Calculated properties

crystal	space group	system	theory	remark	result
orthorhombic perovskite CaZrO3	-	missing O atom, Wyckoff position 4c at (0.46, 0.25, 0.61)	HSE06	further charges may be stable	emission FWHM at 300 K for hole capture in charge state +1 0.64 eV
InSiO3	P-31m, #162	C-for-O substitution	r²SCAN with HSE06 band edges	-	emission bandwidth at 300 K for electron capture by a center of charge 0 0.65 eV
CaAl2SiO6	Cc, #9	Ce-for-Ca substitution	r²SCAN with HSE06 band edges	further charges may be stable	emission bandwidth at 300 K for electron capture by a center of charge +2 0.67 eV
Ba3InSe4Br	I4/mcm	Sn on In's site	r²SCAN+rVV10 with HSE06 band edges	-	emission FWHM at 300 K for hole capture in charge state 0 0.46 eV